{"compound": "Ir3Ru9Pr5CsSi10Sb2", "space_group": "Pmm2", "method": "DFT-r2SCAN", "cell volume per atom [A^3/atom]": 19.2}
{"compound": "NbTeSeI2", "space_group": "C2/m", "method": "r2SCAN+D4", "cell volume per atom [A^3/atom]": 32.4}
{"compound": "Sn2SrSe5", "space_group": "Pbam", "method": "r2SCAN+rVV10", "cell volume per atom [A^3/atom]": 28.0}
{"compound": "Ti19Zn10O48", "space_group": "P1", "method": "r2SCANh", "cell volume per atom [A^3/atom]": 11.4}